Formula, Symmetry, Method, Remark, ε∞ (isotropic average), Directionally averaged long-wavelength refractive index
Cu2InGaW4O16, C2, DFT (PBEsol), doubtful, 9.130, 3.022